F-covered AlN(0001) (3 F per 4 topmost Al), surface Al atom (bonded to 3 N; 2.0 Å below the adsorbate-free surface's top heavy atom) beside intact adsorbed acetylacetone (enol), at a coverage of 1.00/nm²
functional: r2SCAN ΔSCF on r2SCAN+rVV10 geometries
remark: its lab check passed, but had no case like this; the slab has an unscreened polarization field; the slab's own field lowers the top's lines by roughly 0.55 eV against the substrate's; a bond of the surface opens
Al 2p3/2 binding energy shift relative to the substrate peak: 0.69 eV
Al 2p3/2 CLS in the initial-state approximation, relative to the substrate peak: 0.49 eV